DFT results

HSE06 ΔSCF on r2SCAN geometries predicts that a random atom in underdense amorphous InGaZnO4 of density 4.75 g/cm³ (defectless) (remark: not checked against measurements; a learned potential made the glass) has a ΔE_B(Ga 2p) relative to the Ga average in the defect-free film (mean of 16 sites) of -0.18 eV, a Ga 2p core-level binding energy shift relative to the Ga average in the defect-free film (minimum over 16 sites) of -0.69 eV, a maximum ΔE_B(Ga 2p) over 16 sites, referenced to the mean for Ga in the defect-free film of 0.35 eV, a 1σ spread of the Ga 2p core-level binding-energy shift over 16 sites of 0.28 eV, a ΔE_B(In 3d) relative to the In average in the defect-free film (mean of 16 sites) of -0.10 eV and an In 3d core-level binding energy shift relative to the In average in the defect-free film (minimum over 16 sites) of -0.54 eV. r2SCAN ΔSCF predicts that O on N's site next to a vacancy of N in wurtzite GaN in P63mc (charge 0, atom: Ga with 2 N at 2.00 Å, 1 O at 2.20 Å and 1 Ga at 2.65 Å, 1.7 Å from the defect) (remark: such values missed their lab check, which had only other elements) has a Ga 2p core-level shift relative to the perfect crystal of -0.12 eV, an initial-state term of ΔE_B(Ga 2p) (defective minus perfect crystal) of 0.32 eV and a final-state relaxation contribution to the Ga 2p BE shift from the perfect-lattice value of -0.44 eV. HSE06 ΔSCF on r2SCAN geometries gives a phosphorus substitutional on oxygen in monoclinic Ga2O3 (charge +1, on the O site with 3 Ga at 1.84 to 1.94 Å, atom: Ga with 5 O at 1.87 to 2.38 Å and 1 P at 2.24 Å, 2.2 Å from the defect) (remark: such values missed their lab check, which had only other elements) a Ga 2p XPS chemical shift vs. the equivalent site in the defect-free crystal of 0.25 eV and a Ga 2p binding energy minus its site-averaged value in the defect-free lattice of 0.20 eV. LAK ΔSCF on r2SCAN geometries predicts that a Ga atom (neighbours O at 1.81, 1.82 and 1.90 Å; H at 1.61 Å; nearest metal Zn at 2.77 Å; 1.61 Å from the defect) at an O vacancy holding one H (charge +1; as H on metal; the missing O was bonded to 1 In, 2 Ga and 1 Zn; nearest metals Ga at 1.8 Å, Ga at 2.1 Å, In at 2.2 Å, Zn at 2.4 Å and Zn at 3.6 Å) in a-InGaZnO (In:Ga:Zn = 1:2:1) (remark: not checked against measurements; a learned potential made the glass; without the cell's charged background, about 0.2 eV higher per unit of positive charge) has a XPS chemical shift ΔE_b of the Ga 2p level relative to its mean in the defect-free film of 0.04 eV. HSE06 ΔSCF on r2SCAN geometries predicts that a Ga atom (neighbours O at 1.81, 1.82, 1.87 and 1.93 Å; nearest metal Ga at 2.91 Å; 3.95 Å from the defect) at an O vacancy (charge +2; the missing O was bonded to 4 In; nearest metals In at 2.1 Å, In at 2.2 Å, In at 2.5 Å, In at 2.7 Å and Ga at 3.7 Å) in amorphous indium gallium oxide with an atomic In:Ga ratio of 1:1 (remark: not checked against measurements; a learned potential made the glass; without the cell's charged background, about 0.2 eV higher per unit of positive charge) has a XPS chemical shift ΔE_b of the Ga 2p level relative to its mean in the defect-free film of -0.10 eV. PBEsol ΔSCF on HSE06 geometries gives a Ga atom (bonded to 4 O at 1.81 to 1.93 Å; 3.2 Å from the defect's centre; 3.6 Å into the amorphous InGaZnO4 from the interface) at an O vacancy (charge +2; 1.3 Å into the amorphous InGaZnO4 from the interface) in a stack of amorphous SiO2 on amorphous InGaZnO4 (remark: atoms' shifts narrowly missed their lab check; one small model of the interface; includes a wider rearrangement of the stack; atoms move off their sites) a core-level shift (CLS) of Ga 2p from its mean binding energy inside the pristine (defect-free) amorphous InGaZnO4 of 0.36 eV, an initial-state term of the Ga 2p XPS chemical shift, measured from the mean peak position within the amorphous InGaZnO4 layer of the model without the defect of 0.37 eV and a final-state contribution to the Ga 2p core-level shift relative to the mean line inside defect-free amorphous InGaZnO4 of -0.01 eV. HSE06 ΔSCF on r2SCAN geometries predicts that a Ga atom (with a share of the trapped electrons; neighbours O at 1.91, 1.93 and 1.93 Å; nearest metal Zn at 2.54 Å; 1.61 Å from the defect) at an O vacancy (charge 0; the missing O was bonded to 2 Ga and 2 Zn; nearest metals Zn at 1.6 Å, Ga at 1.6 Å, Zn at 2.2 Å, Ga at 2.3 Å and Ga at 3.2 Å) in amorphous Ga-Zn oxide (Ga:Zn = 5:1) (remark: not checked against measurements; a learned potential made the glass) has a XPS chemical shift ΔE_b of the Ga 2p level relative to its mean in the defect-free film of -0.69 eV. HSE06 ΔSCF predicts that a Ga atom (bonded to 4 O at 1.79 to 1.89 Å; 2.5 Å from the defect's centre; 0.7 Å into the amorphous In3GaZn2O8 from the interface) at an O vacancy with added H (charge +3; 2.2 Å into the amorphous In3GaZn2O8 from the interface) in a stack of amorphous Al2O3/amorphous In3GaZn2O8 heterostructure (remark: atoms' shifts narrowly missed their lab check; one small model of the interface; includes a wider rearrangement of the stack; atoms move off their sites; the passivant doesn't stay bonded at the defect) has a Ga 2p binding energy shift with respect to the same atom without the defect of 0.80 eV. HSE06 ΔSCF on r2SCAN geometries gives a random atom in amorphous indium gallium oxide with an atomic In:Ga ratio of 2:1 (defectless) (remark: not checked against measurements; a learned potential made the glass) a ΔE_B(Ga 2p) relative to the Ga average in the defect-free film (mean of 4 sites) of 0.03 eV, a Ga 2p core-level binding energy shift relative to the Ga average in the defect-free film (minimum over 4 sites) of -0.15 eV, a maximum ΔE_B(Ga 2p) over 4 sites, referenced to the mean for Ga in the defect-free film of 0.25 eV, a 1σ spread of the Ga 2p core-level binding-energy shift over 4 sites of 0.17 eV, a ΔE_B(In 3d) relative to the In average in the defect-free film (mean of 4 sites) of -0.06 eV and an In 3d core-level binding energy shift relative to the In average in the defect-free film (minimum over 4 sites) of -0.10 eV.